Simulation summary

Within DFT (r2SCAN), rhombohedral Hf3NiS6 in R-3 is found to have an average partial charge on nickel by Bader partitioning of 0.62 e, an average partial charge on hafnium by Bader partitioning of 2.11 e and an average partial charge on sulfur by Bader partitioning of -1.16 e.